| Formula | Functional | Remark | Defect segregation energy with respect to bulk NiSi2 (negative = bound) [eV] |
|---|---|---|---|
| diffusion of the pair of substitutional S and a vacancy on Si sites along the Σ3 (111)[1-10] symmetric tilt grain boundary in fluorite NiSi2 | RPBE | not checked against measurements | -0.30 |